First-principles data

AlSb (F-43m) with 6.25% of the Al atoms replaced by C (1.1×10²¹ cm⁻³), uncharged dopants in a regular array, lattice held at its r2SCAN+rVV10 size and shape before doping, -43m symmetry at the dopant
functional: r2SCAN
remark: not checked against measurements
average C nearest-neighbor distance: 2.354 angstrom
distance of C from the ideal lattice position: 0.00 angstrom
magnetic moment per impurity atom: 0.74 μ_B
mean undoped-host bond length at the substitution site: 2.667 angstrom